First-principles data

| Compound | Symmetry | System | Method | Remark | Result |
|---|---|---|---|---|---|
| CdHgSSe | Pmn21 | (100) surface, 6.3 Å film | LDA | doubtful: it includes the strain energy of another functional's geometry | surface energy 0.36 J/m² |
| CaLaN4 | C2, No. 5 | neutral La-on-Ca antisite defect (La_Ca), 24-atom cell | r2SCAN | - | mean outward shift of the defect site's first shell of neighbours 0.029 Å; largest shift of a host atom 0.061 Å |
| FeIn2O4 | I4_1/amd, No. 141 | Sb-for-Fe substitution (Sb_Fe), 1 in 4 | PBEsol | - | substitution energy 0.99 eV |
| AlCaGa2InIr | Pmma, No. 51 | - | r2SCAN+SOC | - | volume 19.4 Å³ per atom |
| ordered Ba0.5Sr0.5O | Cmmm, No. 65 | - | MACE-MPA-0 (machine-learned potential) | - | energy of formation -2.65 eV per atom |
| AuCoS2 | R-3m, No. 166 | - | PET-OMat-S (machine-learned potential) | - | volume 17.1 Å³ per atom |
| Co5Fe2Ti | I4/mmm, No. 139 | - | PBEsol | - | energy of formation -0.10 eV per atom |
| Ni4PbSnYb2 | P4/mmm, No. 123 | - | HSE06 | - | volume 18.0 Å³ per atom |
| EuS2 | Immm | - | PET-OMat-S (machine-learned potential) | - | volume 24.9 Å³ per atom |
| PdAg3 | Pmmn | (100) surface, 4.7 Å film | r2SCAN | - | density of states within about 0.2 eV of the Fermi level 0.342 states/eV per atom |
| LaPdP | P63/mmc | (11-20) surface, 8.5 Å film | r2SCAN | - | ionization potential 3.26 eV |
| cubic S2Ti | Fd-3m, No. 227 | Ca-for-Ti substitution (Ca_Ti), 1 in 16 | PBEsol | - | substitution energy 1.70 eV |
| Ca3AgIn2 | P4/mmm | (110) surface, 7.8 Å film | PET-OMAD-S (machine-learned potential) | - | surface energy 0.60 J/m² |
| ClLi(101) slab | P4_2/mnm, No. 136 | 10.1 Å film | HSE06 | - | ionization potential 8.37 eV |
| CrWN2 | R3m | (11-20) surface, 7.1 Å film | HSE06 | not the ground state | net moment 0.91 μB per atom |
| RuSn3Sr(100) slab | I4mm, No. 107 | 4.8 Å film | PBEsol | - | density of states within about 0.2 eV of the Fermi level 0.864 states/eV per atom |